{"compound": "Zr3S4Te2", "space_group": "P3m1", "system": "under an applied pressure of 4.5 GPa", "method": "HSE06+D3(BJ)", "average DOS within approximately ±0.2 eV of the Fermi level [states/eV per atom]": 0.150}